Simulation summary

Crystal; Symmetry; Method; Volume [Å³ per atom]
Ir2Rh3Al5; P4/mmm; PBEsol; 13.2